Simulation summary

- adsorbate-free Si(001)-(2×1) strained biaxially by −3.0% in the surface plane, reaction Si2H6(g) → SiH3* + SiH3* (dissociative adsorption; the two halves go to facing atoms of two dimer rows) at whichever two nearby dimer atoms give the lowest path (bare Si and bare Si), 2.22 nm² cell: rev-vdW-DF2//r²SCAN+rVV10 (remark: r2SCAN+rVV10 missed its lab check on barriers; a state with two lone dangling bonds may have a lower, spin-polarized form) ΔE‡ (from the adsorbed state) 0.54 eV, E_TS − E(separated reactants) -0.06 eV, activation energy for the back reaction 1.58 eV, overall activation energy, largest rise from any state to a later one 0.54 eV
- H-covered Si(001)-2×1, with its top two layers of Ge, reaction H* + H* → H2(g) (recombinative desorption) at the two atoms of one dimer (Ge-H and Ge-H), 2.36 nm² cell: r²SCAN+rVV10 (remark: this method missed its lab check on barriers; a higher saddle may lie on the way; a lower path may exist; other bonds change too; the surface rearranged as it relaxed) activation energy barrier (E_a) 2.26 eV, reverse barrier from the adsorbed products 0.89 eV
- amorphous HfO2 with 6.7 F per nm², reaction aniline → NHPh* + H* (by N-H scission), 1.19 nm² cell: optB88-vdW//r²SCAN+rVV10 (remark: r2SCAN+rVV10 missed its lab check on barriers; includes a rearrangement of the surface; one patch of a glass that a learned potential made; the slab has a lower form) barrier height measured from the adsorbed state 1.27 eV
- Cu (111), bare, reaction RuO4 → RuO4* (between the inhibitors) at a full inhibitor layer of aniline (bound by aniline → C6H6N* + ½ H2; 5.4 per nm²), less one molecule per cell,, 1.48 nm² cell: rev-vdW-DF2//r²SCAN+rVV10 (remark: not checked against measurements; the adsorbed precursor is ionized, so this holds only at about one per cell; the top may be a constrained point on the way into the layer) barrier height measured from the adsorbed state 1.09 eV
- model SiOCH: methylated a-SiO2, 2.8 Si-CH3 nm⁻², 1.4 OH nm⁻², reaction OH* + tBuCOOH → O2CtBu* + H2O (tBuCOOH = pivalic acid), 1.45 nm² cell: r²SCAN+rVV10 (remark: this method missed its lab check on barriers; one patch of a glass that a learned potential made; the slab may have a lower form) barrier height measured from the adsorbed state 1.01 eV, energy of the transition state with respect to the separated reactants 0.11 eV
- Ge(100)-2×1 with the dangling bond of every dimer atom saturated by one F, etch step (*Ge)GeF3 + HF(g) → *GeH + GeF4(g) (HF breaking the last Ge-Ge back bond; once the site has reacted with 2 F2), 1.28 nm² cell: RPBE//r²SCAN+rVV10 (remark: r2SCAN+rVV10 missed its lab check on barriers; a higher saddle may lie on the way) barrier height ΔE‡ above the adsorbed pre-reaction complex 1.93 eV, energy of the transition state with respect to the infinitely separated reactants 1.77 eV
- non-crystalline Al2O3 with 7.2 surface OH groups per square nanometer, reaction O-H* + AlMe2(OiPr) → O-AlMe(OiPr)* + CH4 (AlMe2(OiPr) = isopropoxodimethylaluminium), 1.11 nm² cell: rev-vdW-DF2//r²SCAN+rVV10 (remark: r2SCAN+rVV10 missed its lab check on barriers; includes a surface proton's move; one patch of a glass that a learned potential made; the slab has a lower form) barrier height measured from the adsorbed state 0.71 eV
- clean Si(001)-2×1, strained by −1.5% in its plane, reaction Bi (second layer) + Si (top layer) → Bi (top layer) + Si (second layer) (direct exchange between the top two layers; the two bonded atoms swap places directly, with no adatom or vacancy to help), 2.29 nm² cell: HSE06-D3(BJ)//r²SCAN+rVV10 (remark: not checked against measurements; its electronic state is in doubt) reaction barrier starting from an intermediate, E_act 0.67 eV, activation energy for the back reaction 2.06 eV
- bare TiN(100) surface, reaction [C4H9S]* + Ru(EtCp)2 → EtCp* + [C4H9S]Ru(EtCp) (Ru(EtCp)2 = bis(ethylcyclopentadienyl)ruthenium) at a full inhibitor layer of butanethiol (bound by BuSH → C4H9S* + ½ H2; 5.6 per nm²), 1.78 nm² cell: r²SCAN+rVV10 (remark: not checked against measurements; from a constrained structure, not a true saddle; its electronic state is in doubt; the reference layer relaxed to a lower form) barrier height measured from the adsorbed state 7.73 eV
- (0001) surface of β-Si3N4 with 6.0 NH2 nm⁻² and 6.0 NH nm⁻², etch step (*N)2(*NH)Si(NH2) + HF(g) → (*N)2SiF(NH2)···*NH2 (HF adding across the Si-N back bond (to *NH), with a neighbouring group of the surface as the proton's relay), 1.50 nm² cell: r²SCAN+rVV10 (remark: this method missed its lab check on barriers) barrier height measured from the adsorbed state 1.30 eV, E_TS − E_separated reactants 0.50 eV, energy barrier for the back reaction 0.28 eV